Simulation summary

GeSb2S4 (R3m) (+1.5% (0001) biaxial strain) was studied in DFT (LDA), where its total energy per atom referenced to zero strain equals 3.402 meV per atom and its mean in-plane stress σ∥ (positive = tensile) equals 1.615 GPa.
Within PET-OMat-S (machine-learned potential), Ti3TaO8 (Cmmm) is found to have a Voigt–Reuss–Hill shear modulus of 102.1 GPa and a Young's modulus (Voigt–Reuss–Hill average) of 264.2 GPa.
ordered W0.5Mo0.5S1.5Se0.5 (P3m1) was studied in PBE+D3(BJ) (remark: doubtful), where its orientationally averaged electronic relative permittivity εr,∞ equals 12.72 and its orientationally averaged refractive index in the long-wavelength limit equals 3.566.
Within SevenNet-l3i5 (machine-learned potential), ordered AlP0.75Sb0.25 (Amm2) is found to have a Voigt–Reuss–Hill shear modulus of 33.67 GPa, a Young's modulus (Voigt–Reuss–Hill average) of 86.37 GPa, a νH of 0.283, a Vickers hardness predicted by an empirical model of 5.084 GPa, an isotropic aggregate VP of 6.160 km s⁻¹ and an aggregate shear-wave velocity VS of 3.390 km s⁻¹.
In the lab, BP (cubic, F-43m) shows a formation enthalpy of -0.629 eV/atom (295 K, from violet phosphorus). Within PET-OMat-S (machine-learned potential), wurtzite BP (P63mc) is found to have an E_f of -0.41 eV per atom.
MnN2O6 (Pa-3) was studied in DFT-PBEsol, where its largest atomic spin magnetic moment equals 4.170 μB.
Within DFT-PBE, a 2D form of RuOCl2 (+1% in-plane biaxial strain) is found to have a mean nearest-neighbor separation of 2.132 Å, an out-of-plane distance between the outermost atoms of 3.199 Å, a shortest Cl–neighbor distance in the first coordination shell of 2.409 Å and a maximum distance from Cl to its first-shell neighbors of 2.409 Å.
Within DFT-PBE, ordered Al0.2Sc0.8N (R-3m) (+2% (0001) biaxial strain) is found to have a total energy per atom referenced to zero strain of 12.85 meV per atom and a mean in-plane stress σ∥ (positive = tensile) of 9.150 GPa.
Al4NPSb2 (R3m) (at 2 GPa) was studied in DFT-r2SCAN, where its mean atomic volume equals 21.4 Å³ per atom.
Ga3AlN4 (P3m1) was studied in DFT-PBEsol, where its unit cell dimension a equals 3.164 Å, its c equals 10.28 Å, its volumetric mass density equals 5.444 g cm⁻³, its mean nearest-neighbor separation equals 1.924 Å, its shortest Ga–neighbor distance in the first coordination shell equals 1.936 Å and its maximum distance from Ga to its first-shell neighbors equals 1.959 Å.
Cr7BaO12 (Im-3) was studied in PBE+U, where its largest atomic spin magnetic moment equals 3.050 μB.
Within PBEsol+D3(BJ), SnSi3O8 (C2/m) (-3% uniaxial strain along [010]) is found to have a theoretical smallest direct gap of 3.462 eV.